| Formula | Space group | Case | Functional | Result |
|---|---|---|---|---|
| calcium gold antimonide Ca2AuSb | P4/mmm | - | DFT (PBEsol) | direction-averaged resistivity scaling figure of merit (ρ_0λ) 22.83 10⁻¹⁶ Ω m²; ab-plane ρ × λ 46.15 10⁻¹⁶ Ω m²; ρ × λ parallel to the c axis 11.35 10⁻¹⁶ Ω m²; VRH Poisson's ratio 0.312; longitudinal wave speed c_L in a polycrystal 3.482 km/s; polycrystalline transverse sound velocity 1.819 km/s |
| intermetallic Pt5Al | P-62m | at the lattice parameters of Pt5In | PET-OMat-S (machine-learned potential) | min. optical phonon freq. at Γ (imag. as negative) 16.50 1/cm |
| yttrium scandium indium nitride YSc3In2N6 | P2/m | - | HISS | calculated direct band gap 2.510 eV |
| intermetallic Sc2ZrCu3 | P4/mmm | - | HSEsol | calculated bandgap energy 0.0 eV |